Calculated properties

| Compound | Space group | Case | Method | Remark | Result |
|---|---|---|---|---|---|
| WCoGe | Pnma | - | AM05 | - | density of states within about 0.4 eV of the Fermi energy 0.701 states/eV per atom |
| TaW3SSe7 | P3m1, trigonal | -0.5% uniaxial deformation along [11-20] | vdW-DF-cx | - | density of states within about 0.4 eV of the Fermi energy 0.200 states/eV per atom |
| In12C2P3N | P1, triclinic | -1.2% biaxial strain parallel to (001) | r2SCAN | - | density of states within about 0.4 eV of the Fermi energy 0.242 states/eV per atom; strain energy per atom 1.586 meV per atom; mean biaxial stress (tension positive) -1.094 GPa |
| RuPt3Ni4Ge4 | P3m1, trigonal | - | mBEEF | - | density of states within about 0.4 eV of the Fermi energy 0.579 states/eV per atom |
| RhCu4Al7 | Cmm2, orthorhombic | at a pressure of 16 GPa | BLYP | - | density of states within about 0.4 eV of the Fermi energy 0.307 states/eV per atom |
| Zr3Te2Se | C2/m | - | r2SCAN+D3(BJ) | - | density of states within about 0.4 eV of the Fermi energy 0.533 states/eV per atom |
| Sn7Ge4Pb | P3m1, trigonal | - | OFR2 | - | density of states within about 0.4 eV of the Fermi energy 0.103 states/eV per atom |
| SnTiSe4 | P-42c, tetragonal | at a pressure of 4.5 GPa | OFR2 | - | density of states within about 0.4 eV of the Fermi energy 0.215 states/eV per atom |
| TiZr6Bi | R-3, rhombohedral | - | HSEsol | - | density of states within about 0.4 eV of the Fermi energy 1.092 states/eV per atom |
| MnFePtNi | Pmmm, orthorhombic | - | BLYP | - | density of states within about 0.4 eV of the Fermi energy 0.867 states/eV per atom; maximum atom-resolved spin moment 3.214 Bohr magnetons |
| RuRh2In3 | I4/mmm, tetragonal | +1.5% biaxial strain parallel to (001) | r2SCAN | - | density of states within about 0.4 eV of the Fermi energy 0.321 states/eV per atom; strain energy per atom 5.617 meV per atom; mean biaxial stress (tension positive) 3.796 GPa |
| Sn2V2SSe7 | P3m1 | on the lattice of Ti2V2SSe7 | rev-vdW-DF2 | - | density of states within about 0.4 eV of the Fermi energy 0.658 states/eV per atom; spin polarisation near the Fermi level -8.24 %; maximum atom-resolved spin moment 0.790 Bohr magnetons |
| Hf3SnSe8 | R-3m, rhombohedral | - | BEEF-vdW | - | density of states within about 0.4 eV of the Fermi energy 0.204 states/eV per atom |
| InB2P3 | P63/m, hexagonal | - | r2SCAN+rVV10 | - | density of states within about 0.4 eV of the Fermi energy 0.148 states/eV per atom |
| Fe3Ir2PdNi6 | Pmm2, orthorhombic | +1.2% biaxial strain parallel to (001) | r2SCAN | - | density of states within about 0.4 eV of the Fermi energy 0.691 states/eV per atom; spin polarisation near the Fermi level -30.27 %; maximum atom-resolved spin moment 3.222 Bohr magnetons |
| BaSrAg2PSb | Imm2, orthorhombic | - | PBEsol | - | density of states within about 0.4 eV of the Fermi energy 0.203 states/eV per atom |
| Zr4HfAlN6 | C2/m, monoclinic | under biaxial strain of +1% in the (001) plane, other dimensions fixed | r2SCAN+SOC | - | density of states within about 0.4 eV of the Fermi energy 0.256 states/eV per atom |
| W3VS3Se5 | P3m1 | - | GAM | - | density of states within about 0.4 eV of the Fermi energy 0.226 states/eV per atom; spin polarisation near the Fermi level -23.27 %; maximum atom-resolved spin moment 1.017 Bohr magnetons |
| Ba3ScRu2O9 | P-3m1 | - | PBEsol | - | density of states within about 0.4 eV of the Fermi energy 0.527 states/eV per atom; maximum atom-resolved spin moment 1.041 Bohr magnetons |
| FeCo9Pt2 | P3m1, trigonal | +2% biaxial strain parallel to (11-20) | HSE06 | doubtful: the cells may be in different spin or electronic states, so their differences needn't come from the stated change | density of states within about 0.4 eV of the Fermi energy 0.266 states/eV per atom; spin polarisation near the Fermi level -14.31 %; maximum atom-resolved spin moment 3.166 Bohr magnetons |
| Ca3Re2O7 | I4/mmm, tetragonal | - | PBEsol | - | density of states within about 0.4 eV of the Fermi energy 0.381 states/eV per atom |
| Sr3Ca3Si10 | C2, monoclinic | - | HSE06 | - | density of states within about 0.4 eV of the Fermi energy 0.307 states/eV per atom |
| NbSeS | P-3m1, trigonal | P-3m1 configuration, 12% heteroatomic pairs | rSCAN | - | density of states within about 0.4 eV of the Fermi energy 0.523 states/eV per atom |
| MgTaRuCu | F-43m, cubic | - | PBEsol | - | density of states within about 0.4 eV of the Fermi energy 0.725 states/eV per atom |
| Ru2PdNi3GeSi2 | Amm2, orthorhombic | Amm2 configuration, 33% heteroatomic pairs | SOGGA | - | density of states within about 0.4 eV of the Fermi energy 0.564 states/eV per atom |
| Y5Ti3N8 | R-3m, rhombohedral | C2/m configuration, 50% heteroatomic pairs | HSE03 | - | density of states within about 0.4 eV of the Fermi energy 0.238 states/eV per atom |
| Sn8SiC7 | P3m1 | at 2 GPa | LAK | - | density of states within about 0.4 eV of the Fermi energy 0.236 states/eV per atom |
| Fe3Au8 | C2/m | on the lattice of Fe3Pd8 | PBEsol | - | density of states within about 0.4 eV of the Fermi energy 0.786 states/eV per atom; spin polarisation near the Fermi level -65.01 %; arithmetic mean of the Voigt and Reuss shear moduli 62.64 GPa; Young's modulus (Voigt–Reuss–Hill average) 176.1 GPa; maximum atom-resolved spin moment 2.894 Bohr magnetons; Voigt-Reuss-Hill Poisson ratio ν_VRH 0.406 |
| AgMnTiSe4 | Imma, orthorhombic | - | PBEsol | - | density of states within about 0.4 eV of the Fermi energy 0.483 states/eV per atom; maximum atom-resolved spin moment 3.392 Bohr magnetons |
| Ca4FeNi2C5 | C2/m, monoclinic | +1.5% biaxial strain parallel to (001) | PBEsol | not the ground state | density of states within about 0.4 eV of the Fermi energy 0.435 states/eV per atom; spin polarisation near the Fermi level -49.84 %; maximum atom-resolved spin moment 1.694 Bohr magnetons; strain energy per atom 2.053 meV per atom; mean biaxial stress (tension positive) 1.512 GPa |
| Ag4Sn3Se8 | R-3m, rhombohedral | -1.6% biaxial strain parallel to (11-20) | PBEsol | - | density of states within about 0.4 eV of the Fermi energy 0.310 states/eV per atom; strain energy per atom 3.621 meV per atom; mean biaxial stress (tension positive) -1.404 GPa |
| ZrSn2 | I41/amd, tetragonal | - | r2SCAN | - | density of states within about 0.4 eV of the Fermi energy 0.397 states/eV per atom |